[ωB97X-D3(BJ)] the reactant complex of the gas-phase protolysis Nb(CH3)3Cl2 + HCOOH → Nb(HCOO)(CH3)3Cl + HCl, singlet: Nb-Cl bond length (bond that breaks during the reaction) = 2.40 angstrom, Mayer bond order for the niobium–chlorine bond that undergoes cleavage in the reaction = 0.94, H-O bond length (bond that breaks during the reaction) = 0.99 angstrom, Mayer bond order for the hydrogen–oxygen bond that undergoes cleavage in the reaction = 0.89, separation of the niobium and oxygen atoms between which the reaction forms a bond = 2.57 angstrom, Mayer bond order (MBO) of the Nb–O bond created during the reaction = 0.18
[ωB97X-D3(BJ)] NbCl5 + HBr → NbBrCl4 + HCl (gas-phase protonolysis): Nb–Cl interatomic distance for the bond that reacts in the first reactant = 2.30 angstrom, first-reactant Mayer bond order for the Nb–Cl bond that undergoes reaction = 1.13, q_Hirshfeld(Nb) in the first reactant = 0.74 e, reacting H-Br bond distance in reactant 2 = 1.42 angstrom, H-Br Mayer BO (reacting bond, reactant 2) = 0.99